Calculated properties

AlB4N5 (space group Imm2), under biaxial strain of +2% in the (001) plane, other dimensions fixed by PBEsol -> elastic strain energy 12.42 meV atom⁻¹, mean in-plane stress (negative in compression) 14.72 GPa
CsBrF2 (space group R-3m), -0.75% (0001) biaxial strain by vdW-DF-C09 -> elastic strain energy 0.304 meV atom⁻¹, mean in-plane stress (negative in compression) -0.318 GPa
ZnSiN2 (space group I-42d), under biaxial strain of +3% in the (110) plane, other dimensions fixed by mBEEF -> elastic strain energy 29.60 meV atom⁻¹, mean in-plane stress (negative in compression) 13.85 GPa
SrLaAuSTe2 (space group Cmcm), +1.6% biaxial strain in the (001) plane, other dimensions held by r2SCAN+rVV10 -> elastic strain energy 5.060 meV atom⁻¹, mean in-plane stress (negative in compression) 1.681 GPa
In4ZnN4S (space group R3m), under biaxial strain of +2% in the (0001) plane, other dimensions fixed by r²SCAN -> elastic strain energy 11.83 meV atom⁻¹, mean in-plane stress (negative in compression) 5.562 GPa
LaCaNaF6 (space group P3), under biaxial strain of -3% in the (0001) plane, other dimensions fixed by LDA -> elastic strain energy 16.17 meV atom⁻¹, mean in-plane stress (negative in compression) -6.680 GPa
zinc-blende GaN (space group F-43m), -1.5% uniaxial strain along [111] by GFN1-xTB (tight binding) -> elastic strain energy 1.559 meV atom⁻¹, tension-positive uniaxial stress -2.578 GPa
HfSnS4 (space group P3m1), +4.5% uniaxial strain along [1-100], other dimensions held by r2SCAN+D3(BJ) -> elastic strain energy 19.05 meV atom⁻¹, tension-positive uniaxial stress 5.690 GPa
γ-H4NBr (space group P4/nmm), +0.75% uniaxial strain along [100] by r2SCAN+D3(BJ) -> elastic strain energy 0.046 meV atom⁻¹, tension-positive uniaxial stress 0.180 GPa
hexagonal InN, under +1.5% shear between [1-100] and [0001] by PBEsol -> elastic strain energy 0.508 meV atom⁻¹, shear stress σs 0.702 GPa
AuLiH2 (space group R-3m), -3% strain applied along the [11-20] axis by LDA -> elastic strain energy 1.647 meV atom⁻¹, tension-positive uniaxial stress -1.664 GPa
Ga4Cu2Fe (space group I4/mmm), -3% (100) biaxial strain by MACE-MPA-0 (machine-learned potential) -> elastic strain energy 18.24 meV atom⁻¹, mean in-plane stress (negative in compression) -7.193 GPa
α-quartz GeO2 (space group P3121), under +4.5% shear between [1-100] and [11-20] by MACE-MPA-0+D3(BJ) (machine-learned potential) -> elastic strain energy 1.863 meV atom⁻¹, shear stress σs 0.966 GPa
Mg2SeTe (space group R-3m), +0.5% strain applied along the [1-100] axis by PET-OMat-S (machine-learned potential) -> elastic strain energy 0.150 meV atom⁻¹, tension-positive uniaxial stress 0.418 GPa
BaZnGe (space group P63/mmc), +1.6% biaxial strain in the (0001) plane by MACE-MPA-0 (machine-learned potential) -> elastic strain energy 3.944 meV atom⁻¹, mean in-plane stress (negative in compression) 1.345 GPa
Cd2HgS2Te (space group Imm2), -1.5% biaxial strain in the (010) plane by LDA -> elastic strain energy 3.237 meV atom⁻¹, mean in-plane stress (negative in compression) -1.262 GPa